PBEsol run on Ca10Ge16B6O51 in Pba2 finished: E_form = -2.31 eV/atom
revPBE run on Cs2MgGe3Se8 in P2_12_12_1, No. 19 (remark: it relaxed far from the starting structure) finished: E_form = -0.72 eV/atom
HSE06 run on AlB2-type scandium diboride finished: E_form = -0.89 eV/atom; vs expt.: formation enthalpy -63.3 kcal/mol, or -0.915 eV/atom (298 K)
vdW-DF2 run on calcite-type ferric borate in R-3c, No. 167 finished: E_form = -2.06 eV/atom
r2SCAN+rVV10, corrected for spin-orbit coupling run on LaOs2 in P6_3/mmc, No. 194 finished: E_form = -0.07 eV/atom
B3LYP run on kesterite CZGSe finished: E_form = -0.51 eV/atom
r2SCAN+rVV10 run on Tl2Cu2SnS4 in Ibam, No. 72 finished: E_form = -0.41 eV/atom
AM05 run on α-germanium monoselenide in Pnma, No. 62 finished: E_form = -0.21 eV/atom; vs expt.: formation enthalpy -50.3 kJ/mol (298.15 K, fluorine combustion calorimetry)
vdW-DF2 run on B2 TiOs in Pm-3m, No. 221 finished: E_form = -0.75 eV/atom
LAK run on CaZn2N2 in P-3m1 finished: E_form = -0.50 eV/atom
r2SCAN run on sodium hydride in Fm-3m, No. 225 finished: E_form = -0.30 eV/atom; vs expt.: formation enthalpy -13.7 kcal/mol (rock-salt, 298 K)
HSE06+D3 run on AlSb in F-43m finished: E_form = -0.18 eV/atom; vs expt.: formation enthalpy -50.2 kJ/mol
MS2 run on CCoTS in I-42m, No. 121 finished: E_form = -0.34 eV/atom
PBE+D3 run on bismuth niobate in Pnna, No. 52 finished: E_form = -2.14 eV/atom
HSE06+D3 run on BaNd2ZnO5 in I4/mcm, No. 140 finished: E_form = -2.98 eV/atom
optB88-vdW run on Ce3Al in P6_3/mmc, No. 194 finished: E_form = -0.15 eV/atom; vs expt.: formation enthalpy -22 kcal/mol (298 K)